{"formula": "trigonal PdAu3In3Sn3", "sg": "P3m1", "xc": "HSE06", "calculated bandgap energy [eV]": 0.0}
{"formula": "monoclinic C4H12N2NiO6S2", "sg": "P2_1/c", "xc": "r2SCAN+rVV10", "calculated bandgap energy [eV]": 2.7}
{"formula": "C10H20CaN2O8S2", "sg": "P-1", "xc": "HSE06", "calculated bandgap energy [eV]": 6.7}
{"formula": "monoclinic TiSn6F16", "sg": "C2/c", "xc": "HSE06", "calculated bandgap energy [eV]": 3.5}
{"formula": "tetragonal La2Rh2Zn", "sg": "P4/mbm", "xc": "r2SCAN", "calculated bandgap energy [eV]": 0.0}
{"formula": "tetragonal Ta4VW5", "sg": "P4/mmm", "xc": "r2SCAN", "calculated bandgap energy [eV]": 0.0}
{"formula": "monoclinic KLi2Tl3I6", "sg": "C2/m", "xc": "r2SCAN+rVV10", "calculated bandgap energy [eV]": 2.8}
{"formula": "tetragonal AuZn2", "sg": "I4/mmm", "xc": "r2SCAN", "calculated bandgap energy [eV]": 0.0}
{"formula": "rhombohedral CsNa2LaCl6", "sg": "R3", "xc": "HSE06", "calculated bandgap energy [eV]": 6.6}
{"formula": "cubic TiFeCuGa", "sg": "F-43m", "xc": "r2SCAN", "calculated bandgap energy [eV]": 0.0}
{"formula": "monoclinic KMn5Cl12", "sg": "P2_1/m", "xc": "HSE06", "calculated bandgap energy [eV]": 0.4}
{"formula": "MnGeF6", "sg": "Fm-3m", "xc": "r2SCAN+U", "calculated bandgap energy [eV]": 3.9}
{"formula": "Na2MgPt2O6", "sg": "C2/m", "xc": "HSE06", "calculated bandgap energy [eV]": 3.7}
{"formula": "tetragonal La5Si2Te", "sg": "I4/mcm", "xc": "r2SCAN", "calculated bandgap energy [eV]": 0.0}
{"formula": "orthorhombic Ni2RhP", "sg": "Cmcm", "xc": "r2SCAN", "calculated bandgap energy [eV]": 0.0}
{"formula": "trigonal BiMgRuO6", "sg": "P-31c", "xc": "HSE06", "calculated bandgap energy [eV]": 1.8}
{"formula": "MnMoF6", "sg": "P-1", "xc": "r2SCAN+U", "calculated bandgap energy [eV]": 1.8}
{"formula": "Ag3(AsF6)Br2", "sg": "C2/m", "xc": "HSE06", "calculated bandgap energy [eV]": 3.0}
{"formula": "trigonal AcGaNpO6", "sg": "P312", "xc": "r2SCAN+U", "calculated bandgap energy [eV]": 2.5}
{"formula": "Cs4Ac3BiS8", "sg": "R-3m", "xc": "HSE06", "calculated bandgap energy [eV]": 3.4}
{"formula": "trigonal Sr3MnHf2O9", "sg": "P-3m1", "xc": "r2SCAN+U", "calculated bandgap energy [eV]": 2.8}
{"formula": "trigonal Cs3Li2PuBr9", "sg": "P-3m1", "xc": "r2SCAN+rVV10", "calculated bandgap energy [eV]": 0.5}
{"formula": "KBa2P5", "sg": "Cmc21", "xc": "HSE06", "calculated bandgap energy [eV]": 1.1}
{"formula": "BiRhS", "sg": "P213", "xc": "HSE06", "calculated bandgap energy [eV]": 0.9}